1. RbCrSe2 (space group I-4m2, tetragonal): PBEsol single-crystal elastic constant C12 16.19 GPa, single-crystal elastic constant C13 25.39 GPa, single-crystal elastic constant C33 42.47 GPa, single-crystal elastic constant C44 18.35 GPa, maximum site-projected spin moment 2.834 Bohr magnetons, ν (Hill average) 0.297